First-principles data

Compound & Symmetry & System & Method & Remark & E_surf [J/m²] \\
\hline
(11-20) Cu2 Se2 Sr1 surface & P-3m1 & 8.2 Å thin film & WC & doubtful: it includes the strain energy of another functional's geometry & 0.4 \\
(0 0 1) Eu5 Pd2 surface & C2/c & 3.8 Å thin film & PET-OMat-S (machine-learned potential) & - & 0.6 \\
(0 0 1) C3 Hf2 V1 surface & I4/mmm & 13.3 Å thin film & r2SCAN meta-GGA & - & 1.6 \\
(1 0 0) Ca1 Rh1 Sb2 surface & P4/nmm & 6.5 Å thin film & vdW-DF3-opt1 & doubtful: it includes the strain energy of another functional's geometry & 1.0 \\
(0 0 1) Pb4 Se3 Te1 surface & P21/m & 10.1 Å thin film & vdW-DF3-opt2 & doubtful: it includes the strain energy of another functional's geometry & 0.5 \\
(0 1 0) Cu2 Ge1 S2 Se1 surface & Imm2 & 5.6 Å thin film & r2SCAN+D3(BJ) & doubtful: it includes the strain energy of another functional's geometry & 0.6 \\
SmRuGe & P4/nmm & (100) surface, 4.3 Å film & PET-OMat-S (machine-learned potential) & - & 1.3 \\
MgYAl4 & Immm & (100) surface, 4.5 Å film & PET-OMAD-S (machine-learned potential) & - & 1.1 \\